Ba2CoGe2O7 (space group P-421m), neutral Co-on-Ge antisite, 24-atom cell; HSE06; calculated energy of the lowest unoccupied state relative to the highest occupied state 0.765 eV; net magnetic moment of the simulation cell (spin only) 11 Bohr magnetons; maximum site-projected spin moment 3.006 Bohr magnetons
stannite Cu2CdGeSe4 (space group I-42m), Mn substituting for Cd, 1 in 4; r²SCAN+rVV10; calculated energy of the lowest unoccupied state relative to the highest occupied state 0.169 eV
CaSc4NiO8 (space group R3m), N substituting for O (next to 1 Ni and 3 Sc), 1 in 16; PBEsol; calculated energy of the lowest unoccupied state relative to the highest occupied state 0.618 eV
BiNbO4 (space group P-1), substitutional Gd on the Nb site (Gd_{Nb}) (site 2 of 2), site fraction 1/4; r²SCAN; calculated energy of the lowest unoccupied state relative to the highest occupied state 1.519 eV